First-principles data

| formula | space group | case | theory | remark | result | experiment |
|---|---|---|---|---|---|---|
| tetragonal Au2 Sn1 Sr1 Zn1 | I-4m2, No. 119 | copper substituting for zinc, on 1 of 5 sublattice sites | LDA | doubtful: it includes the strain energy of another functional's geometry | substitution energy 0.44 eV | - |
| hexagonal Co1 Pd1 | P-6m2, No. 187 | (11-20) face, film thickness 6.6 Å | GAM | - | net magnetic moment μ 1.11 Bohr magnetons per atom | - |
| monoclinic Cd3 S3 Te2 Zn2 | Cm, No. 8 | (010) face, film thickness 8.3 Å | r2SCAN+D3(BJ)-ATM+SOC | doubtful: it includes the strain energy of another functional's geometry | surface energy per unit area 0.42 J m-2 | - |
| orthorhombic Cd1 Cl3 F1 Rb2 | Immm, No. 71 | sodium substituting for rubidium, on 1 of 10 sublattice sites | MACE-MPA-0 (machine-learned potential) | - | substitution energy 0.73 eV | - |
| Ni1 Pd1 Ta1 Te3 | - | neutral palladium antisite on the nickel site in a sheet, 36-atom cell, chemical potentials of the pure elements | HSE | doubtful: it includes the strain energy of another functional's geometry | formation energy E_f 0.04 eV | - |
| cubic Ba2 O6 Ta1 Ti1 | Fm-3m, No. 225 | molybdenum substituting for tantalum, on 1 of 4 sublattice sites | r2SCAN+rVV10 | - | electronic DOS in a window of about ±0.4 eV centered on the Fermi energy 0.158 states/eV per atom; largest on-site spin moment 1.569 Bohr magnetons | - |
| tetragonal Al4 Pd5 Ta1 | P4/mmm, No. 123 | - | vdW-DF2 | doubtful: it includes the strain energy of another functional's geometry | E_f -0.59 eV per atom | - |
| monoclinic Mn1 Ni2 Sc2 | C2/m, No. 12 | neutral manganese vacancy, calculated in a cell of 30 atoms | r²SCAN | - | electronic DOS in a window of about ±0.4 eV centered on the Fermi energy 0.759 states/eV per atom; spin polarization ratio near the Fermi energy -3.85 %; net spin magnetization integrated over the cell 3.632 Bohr magnetons; largest on-site spin moment 3.826 Bohr magnetons | - |
| monoclinic Br1 O2 Sr1 Tl1 | P21/m, No. 11 | - | MACE-MPA-0 (machine-learned potential) | - | bulk modulus B0 32 GPa | - |
| monoclinic Al1 Cr1 Se3 | P21/m, No. 11 | - | revTPSS | doubtful: it includes the strain energy of another functional's geometry | E_f -0.68 eV per atom | - |
| rock-salt GaTe | Fm-3m | - | HSE | doubtful: it includes the strain energy of another functional's geometry | E_f -0.24 eV per atom | GaTe (C2/m): formation enthalpy -78 kJ/mol (298 K, calorimetry) |
| hexagonal In3 Pt1 Sn2 Y3 | P-62m, No. 189 | (10-10) face, film thickness 19.5 Å | r²SCAN | - | surface energy per unit area 0.66 J m-2 | - |